First-principles data

Within r2SCAN+rVV10, ScBi [P6₃/mmc, no. 194] is found to have an imaginary part of the dielectric constant due to interband transitions at 3 eV of 13 and an imaginary part of the dielectric constant due to interband transitions at 5 eV of 9.8.